Calculated properties

According to DFT (r2SCAN), a Rb_Sr center in orthorhombic SrCuO2 (with 12.5% rubidium) has an average DOS within approximately ±0.4 eV of the Fermi level of 0.164 states/eV per atom.